Simulation summary

When diffusion of interstitial F in Re (rhenium) in P6_3/mmc is calculated with PBEsol on rescaled r2SCAN geometries (remark: not checked against measurements; reaching this path from the most stable site may cost more), the E_m along [001] (no ZPE) is 0.89 eV and the activation energy for migration parallel to [001] including r2SCAN zero-point energy is 0.83 eV.

We ran DFT (r2SCAN) on diffusion of interstitial C in V2N (divanadium nitride) in P-31m (the diffusing carbon pushes a host nitrogen atom off its site and takes its place along the way) (remark: not checked against measurements; the lowest interstitial has a host atom off its site, which may take a high barrier to reach; in the undisturbed crystal it would dissolve less, bind to vacancies more strongly and perhaps move faster) and found that its E_m along [001] (no ZPE) is 2.60 eV and its [001] migration barrier ΔE_mig including zero-point vibrational energy (ZPVE) is 2.59 eV.

When diffusion of interstitial H in tantalum nitride Ta4N5 in I4/m is calculated with r2SCAN+rVV10 on rescaled r2SCAN geometries (remark: not checked against measurements), the E_m along [001] (no ZPE) is 2.04 eV and the activation energy for migration parallel to [001] including r2SCAN zero-point energy is 1.99 eV.